First-principles data

Crystal & Symmetry & Case & Theory & Result & experiment \\
\hline
tetragonal LiBO2 & - & - & r2SCAN meta-GGA & theoretical density 2.897 g/cc; average distance from each atom to its closest neighbor 1.599 angstrom; lattice parameter a 4.177 angstrom; unit-cell parameter c 6.536 angstrom; avg. distance from Li to its 26 NNs 2.714 angstrom & a = 4.196, c = 6.511 Å (γ, X-ray diffraction); LiBO2 (phase not stated): density = 2.18 g/cm³ (298 K, monoclinic) \\
B2 NiAl & - & +2% axial strain in the [110] direction & r2SCAN meta-GGA & theoretical density 6.000 g/cc; average distance from each atom to its closest neighbor 2.473 angstrom; minimum distance from Al to its nearest neighbors 2.473 angstrom; longest center-to-vertex distance in the Al coordination polyhedron 2.504 angstrom; strain averaged over the two transverse directions -0.460 % & unstrained NiAl (Pm-3m): density = 5.86 g/cm³ \\
Ge3S4Se2 & P3m1 & - & r2SCAN+D3(BJ) & theoretical density 4.481 g/cc; average distance from each atom to its closest neighbor 2.445 angstrom; lattice parameter a 3.471 angstrom; unit-cell parameter c 17.90 angstrom; mean bond length between the Ge site and its 6 nearest neighbours 2.454 angstrom & - \\
Ti3MoRh2 & P4/mmm & - & r2SCAN meta-GGA & theoretical density 8.197 g/cc; average distance from each atom to its closest neighbor 2.664 angstrom; lattice parameter a 3.118 angstrom; unit-cell parameter c 9.281 angstrom; mean bond length between the Rh site and its 14 nearest neighbours 2.873 angstrom & - \\
Zr2Mo3Ir & R-3m & - & r2SCAN meta-GGA & theoretical density 10.32 g/cc; average distance from each atom to its closest neighbor 2.774 angstrom; lattice parameter a 5.206 angstrom; unit-cell parameter c 13.62 angstrom; mean bond length between the Mo site and its 6 nearest neighbours 2.643 angstrom & - \\
HfWC & P31m & - & r2SCAN meta-GGA & theoretical density 14.85 g/cc; average distance from each atom to its closest neighbor 2.169 angstrom; lattice parameter a 5.404 angstrom; unit-cell parameter c 4.964 angstrom; mean bond length between the Hf site and its 3 nearest neighbours 2.251 angstrom & - \\
Sr2Se3 & I4_1md & - & r2SCAN meta-GGA & theoretical density 4.811 g/cc; average distance from each atom to its closest neighbor 2.811 angstrom; lattice parameter a 5.965 angstrom; unit-cell parameter c 15.99 angstrom; average distance from the Sr site to its first coordination shell 3.379 angstrom & - \\
CuInSTe & I2_12_12_1 & - & r2SCAN meta-GGA & theoretical density 5.496 g/cc; average distance from each atom to its closest neighbor 2.450 angstrom; lattice parameter a 5.865 angstrom; lattice parameter b 5.912 angstrom; unit-cell parameter c 11.78 angstrom; mean bond length between the In site and its 4 nearest neighbours 2.663 angstrom & - \\